DFT results

r2SCAN+rVV10 with HSE06 band edges predicts that P-3m1 CaMg2N2(0001) on P63mc AlN(0001)A has a valence band offset of CaMg2N2 with respect to AlN of 1.66 eV and a conduction band offset of CaMg2N2 with respect to AlN of -0.681 eV. r2SCAN+rVV10 with HSE06 band edges predicts that a R-3c Ga2O3(0001)/R-3c RhF3(0001) stack, coincidence cell 2 has a valence band offset of Ga2O3 with respect to RhF3 of 0.113 eV and a conduction band offset of Ga2O3 with respect to RhF3 of 1.54 eV. r2SCAN+rVV10 with HSE06 band edges gives a F-43m CuBr(110)/I-42d CuGaS2(101) stack a valence band offset of CuBr with respect to CuGaS2 of 0.457 eV and a conduction band offset of CuBr with respect to CuGaS2 of 0.460 eV. r2SCAN+rVV10 with HSE06 band edges predicts that a Pm-3m CsCl(100)/I4mm Pb2ZrTiO6(110) [perovskite (100)] stack has a valence band offset of CsCl with respect to Pb2ZrTiO6 of -2.57 eV. r2SCAN+rVV10 with HSE06 band edges predicts that a P-3m1 MgBr2(0001)/F-43m AlAs(110) stack has a valence band offset of MgBr2 with respect to AlAs of -2.16 eV and a conduction band offset of MgBr2 with respect to AlAs of 1.32 eV. r2SCAN+rVV10 with HSE06 band edges predicts that Fm-3m NaBr(100) on R-3m RbHoSe2(0001), fit 2 (remark: 4f levels left out) has a valence band offset of NaBr with respect to RbHoSe2 of -4.70 eV and a conduction band offset of NaBr with respect to RbHoSe2 of -1.92 eV. r2SCAN+rVV10 with HSE06 band edges predicts that F-43m CuCl(110) on Pnma NdGaO3(100) (remark: 4f levels left out) has a valence band offset of CuCl with respect to NdGaO3 of 2.20 eV and a conduction band offset of CuCl with respect to NdGaO3 of -1.11 eV. r2SCAN+rVV10 with HSE06 band edges gives a P2_1/m V2O5(001)/Fm-3m SrF2(111) stack a valence band offset of V2O5 with respect to SrF2 of -0.626 eV and a conduction band offset of V2O5 with respect to SrF2 of -6.86 eV. r2SCAN+rVV10 with HSE06 band edges gives a Fm-3m RbBr(100)/Fm-3m YN(100) stack a valence band offset of RbBr with respect to YN of -3.44 eV and a conduction band offset of RbBr with respect to YN of 0.851 eV. r2SCAN+rVV10 with HSE06 band edges predicts that an I4/mmm PbF4(001)/R-3 CaSnF6(11-20) stack has a valence band offset of PbF4 with respect to CaSnF6 of -0.277 eV and a conduction band offset of PbF4 with respect to CaSnF6 of -4.49 eV. r2SCAN+rVV10 with HSE06 band edges predicts that a Fm-3m BaO(100)/I4/mmm SrO2(001) stack has a valence band offset of BaO with respect to SrO2 of 1.14 eV and a conduction band offset of BaO with respect to SrO2 of -0.339 eV. r2SCAN+rVV10 with HSE06 band edges gives a Fm-3m CaSe(100)/F-43m InP(100) stack a valence band offset of CaSe with respect to InP of -0.899 eV and a conduction band offset of CaSe with respect to InP of 0.566 eV.